When the reaction Nb-O + H2O → Nb-OH + H-O of one molecule with one Nb-O bond in Nb<sub>2</sub>O<sub>5</sub> glass (one representative site, d(Nb–O) = 2 Å, ∠Nb–O–Nb = 163°, attacked Nb bound to 6 O, leaving O to 2 Nb) is calculated with r2SCAN+rVV10 (remark: a learned potential made the glass; other bonds change too; the attacked bond doesn't fully break), the ΔE<sub>ZPE</sub> for the reaction (starting from the free gas and the empty glass) is 0.12 eV. We ran r2SCAN+rVV10 on the reaction 2 As (top layer) → As2(g) + a dimer vacancy (desorption of a group V dimer) at the two atoms of one dimer (bare As and bare As) on pristine AlAs(001) c(4×4)β (middle dimer of the dimer group, 1.28 nm² slab cell) (remark: for the first to leave a perfect terrace) and found that its zero-point energy correction to the reaction energy to the separated products is -0.05 eV.